Calculated properties

Compound	Symmetry	System	Theory	Remark	κL ∥ a (within one 100 nm grain) [W/mK]	Intragranular κ_lat along the b axis (grain size 100 nm) [W/mK]	Intragrain lattice thermal conductivity along c for a grain size of 100 nm [W/mK]
thulium oxyorthosilicate	P2_1/c, no. 14	600 K	DFT (r2SCAN)	-	1.4	2.1	2.0
Sr3Si2As4	C2/c, no. 15	300 K	r2SCAN+rVV10	-	2.7	2.0	2.5
InNbO4	Pnc2	at 300 K	DFT (r2SCAN)	-	6.5	5.8	4.3
Ba2CoSbO6	I4/mmm, no. 139	300 K	r2SCAN+U	-	3.1	3.1	5.1
FeAsP	Pmn2_1, no. 31	600 K	DFT (r2SCAN)	-	17	11	13
SrLaAl3O7	Cmm2, no. 35	300 K	DFT (r2SCAN)	-	2.4	2.6	2.1
Tm(SeO3)F	P2_1/c, no. 14	600 K	DFT (r2SCAN)	-	1.7	1.3	1.3
indium tellurate	P321, no. 150	300 K	DFT (r2SCAN)	-	4.1	4.1	4.8
RaFe2Se4	I4/m, no. 87	600 K	r2SCAN+rVV10	-	0.34	0.34	1.1
Mn2Fe(PO4)3	C2/c	at 300 K	r2SCAN+U	-	1.5	1.7	1.1
Pd2GeO6	C2/m	at 300 K	r2SCAN+rVV10	-	23	49	19
PdPt4S8	R-3m, no. 166	600 K	DFT (r2SCAN)	metallic, and in good metals electrons carry most of the heat; the lattice part leaves out scattering by electrons, so may be too high	1.6	1.6	0.33
Mg3MoN4	C2/m, no. 12	300 K	DFT (r2SCAN)	-	11	7.8	7.9
LiEuO2	Pnma, no. 62	300 K	DFT (r2SCAN)	-	2.1	3.1	1.9
Cu3VTe2Se2	Cmm2, no. 35	600 K	DFT (r2SCAN)	-	1.9	1.8	1.6
strontium lanthanum gallate	I4mm, no. 107	300 K	DFT (r2SCAN)	-	2.9	2.9	2.5
lithium iron nitride	Ibam, no. 72	600 K	DFT (r2SCAN)	-	4.7	2.9	8.2
BaVN2	Cmce, no. 64	300 K	DFT (r2SCAN)	-	3.5	1.4	3.7
LaScGe2O7	C2	at 600 K	DFT (r2SCAN)	-	2.0	1.4	2.0
TiAs2O7	P21/c	at 600 K	DFT (r2SCAN)	-	1.9	1.5	1.5
BeSnAsP	I2_12_12_1, no. 24	600 K	DFT (r2SCAN)	-	4.8	5.1	4.1
AgPtIrO6	P-31c, no. 163	300 K	DFT (r2SCAN)	metallic, and in good metals electrons carry most of the heat; the lattice part leaves out scattering by electrons, so may be too high	8.6	8.6	2.3
zinc silicon arsenide	R3m, no. 160	300 K	DFT (r2SCAN)	metallic, and in good metals electrons carry most of the heat; the lattice part leaves out scattering by electrons, so may be too high	9.4	9.4	4.9
La2Pt2O5	P4_2/m, no. 84	300 K	DFT (r2SCAN)	-	4.0	4.0	7.5